Calculated properties

elementary step CH₃OH* → CH₃* + OH* over Mo(321) in the presence of 2.7 preadsorbed CH₂CHCH₂ species per nm², supercell area of 1.11 nm²
functional: harmonic transition-state theory on rev-vdW-DF2
remark: this method missed its lab check on clean surfaces' barriers; a structure isn't fully relaxed; any barrier to entering the layer is left out
log10 γ (reaction probability per gas-phase collision with the surface, no blocking by the layer, 300 °C): -2.1

the reaction N2H4* → 2 NH2* on Ru(10-15) precovered with 1.8 (EtCp) per nm², 1.69 nm² cell
functional: harmonic transition-state theory on rev-vdW-DF2
remark: this method missed its lab check on clean surfaces' barriers; any barrier to entering the layer is left out
log10 γ (reaction probability per gas-phase collision with the surface, no blocking by the layer, 300 °C): 0.0

the reaction RhCp(CO)2* → Rh(CO)2* + (Cp)* on Rh(211) precovered with 7.9 O per nm², 1.78 nm² cell
functional: harmonic transition-state theory on rev-vdW-DF2
remark: this method missed its lab check on clean surfaces' barriers; the layer rearranges into a higher form than its reference, and a lower one may exist; may be too fast, as any rise to the separated fragments isn't counted
log10 γ (reaction probability per gas-phase collision with the surface, no blocking by the layer, 300 °C): 0.0

the reaction Ir(CH2CHCH2)3* → Ir(CH2CHCH2)2(CH2CHCH)* + H* on Ir(211) precovered with 7.7 CO per nm², 1.82 nm² cell
functional: harmonic transition-state theory on optB88-vdW//rev-vdW-DF2
remark: the same calculation in rev-vdW-DF2 missed its lab check on clean surfaces' barriers; any barrier to entering the layer is left out; may be too fast, as any rise to the separated fragments isn't counted
log10 γ (reaction probability per gas-phase collision with the surface, no blocking by the layer, 300 °C): 0.0